formula  symmetry  theory  ΔH_f [eV per atom]
Li2CoO3  C2/m  r2SCAN+U  -1.7
Te2O3F3  R-3  r2SCAN+rVV10  -1.6